According to r2SCAN meta-GGA, La3Rh2PdIn3 in P-62m has a reflectance (450 nm) of 51 %, a reflectance (550 nm) of 52 %, a reflectance (633 nm) of 54 % and a reflectance (650 nm) of 54 %.
According to r2SCAN meta-GGA, Hf2RuIr in P4/mmm has an interband ε2 (0.5 eV) of 61, an interband ε2 (0.75 eV) of 26, an interband ε2 (1 eV) of 17, an interband ε2 (1.25 eV) of 18, an interband ε2 (1.5 eV) of 17 and an interband ε2 (2 eV) of 16.
According to r2SCAN meta-GGA, BaAg2ZnAl in Imm2 has a permittivity at 633 nm (ε1) of -12 and a permittivity at 633 nm (ε2) of 13.
According to r2SCAN+rVV10, LiGa4AlTe8 in P-42m has a computed band gap of 0.7 eV.